Computed values

Calculations on the aqueous oxidation of the Si-H bond of Si(OH)2F-H by HO2⁻ (3 further explicit waters, etchant at 1 mol/L, multistep oxidation) with PBE0-D3(BJ)/SMD//B3LYP-D4 (remark: this method missed its lab check; the change with temperature is unreliable) yield a log10 of the Eyring rate per bond in s⁻¹ (80 °C, 1 mol/L of etchant) of 4.5.